With PBE-D3, we obtain for the N<sub>2</sub>/NaF(001) adsorption system at a substrate strain of −2% a distance from the site of 2.70 Å and a shift of the vacuum level of -0.031 eV.